First-principles data

According to r²SCAN+D3(BJ), AlSCl (P3m1) (+1.5% uniaxial strain along [1-100], other dimensions held) has an energy relative to the unstrained cell of 1.517 meV/atom and a uniaxial stress, positive in tension of 1.385 GPa.
According to HSE, Rb2VCl3F (Immm) (+2.4% uniaxial strain along [001], other dimensions held) (remark: not the ground state) has a calculated band gap of 3.24 eV.